{"formula": "melt-quenched amorphous InGaZnO4 (quench rate 3 K/ps)", "case": "O atom (bonded to 2 In and 1 Ga; 3.83 Å from the defect) at interstitial H (charge -1; as a hydroxyl; nearest metals Ga at 2.4 Å, In at 2.7 Å, Ga at 2.7 Å, In at 2.9 Å and Ga at 3.2 Å)", "xc": "HSE06 on r2SCAN geometries", "remark": "such values missed their lab check; a learned potential made the glass; it may ionize in a larger cell; metals trap two of the electrons, and in HSE06 such forms are almost never as stable as charge +1", "¹⁷O quadrupolar coupling constant C_Q [MHz]": 5.06}